Simulation summary

* CoBr3 in C2/m, on the lattice of IrBr3: SOGGA11-X calculated VBM–CBM gap 4.26 eV
* TiNbNi2Zn2 in P-3m1, no. 164, P = 10 GPa: PET-OMAD-S (machine-learned potential) cell volume per atom 12.5 Å3/atom
* ZrTiGe2O8 in Immm, at 2.5 GPa: rigid-ion Morse (force field) (remark: without LO-TO splitting) highest Γ-point phonon frequency 1021 cm-1
* IrAsTe in P2_13, no. 198: rev-vdW-DF2 cell volume per atom 20.4 Å3/atom
* BaHN in I4mm, no. 107: optB88-vdW wavenumber of the lowest-lying optical phonon at the Brillouin zone centre (negative if imaginary) 172.4 cm-1
* ScTaP2 in R-3m, no. 166: r²SCAN+SOC cell volume per atom 17.1 Å3/atom
* SO2 (sulphur dioxide) in Ama2, no. 40: hybrid DFT (HSE06) calculated smallest direct gap 6.371 eV
* Au2CdZn in P4/mmm: PBEsol+SOC (remark: doubtful) average vF 11.86 10⁵ m/s
* BaIrAsO6 in P312, no. 149: HISS cell volume per atom 14.1 Å3/atom
* Cs2NaIrCl6 in Fm-3m, no. 225, +1.6% strain applied along the [110] axis: r²SCAN+D3(BJ) cell volume per atom 26.9 Å3/atom
* GeSi4 in I-4m2, no. 119: MS1 calculated VBM–CBM gap 1.06 eV; vs experiment: Si0.8Ge0.2 (alloy, amorphous): optical gap = 1.62 eV (film, hydrogenated (a-Si1-xGex:H), glow discharge)
* SrZn2P in I-4m2, no. 119: PET-OMat-S (machine-learned potential) incompressibility 50 GPa